Co(CO)2 on Al/Co-terminated CoAl(110) with 6.6 preadsorbed Al(CH3) per nm², periodic surface cell of 0.91 square nanometres by rev-vdW-DF2 (remark: the layer rearranges into a higher form than its reference, and a lower one may exist; an adsorbed state may be short-lived) → shortest Co–Al bond length between adsorbate and surface 2.33 angstrom, shortest adsorbate-surface Co-Co bond length 2.45 angstrom, shortest C–Co bond length between adsorbate and surface 1.84 angstrom, max. Co-C bond length (adsorbate) 1.92 angstrom, max. C-O bond length (adsorbate) 1.20 angstrom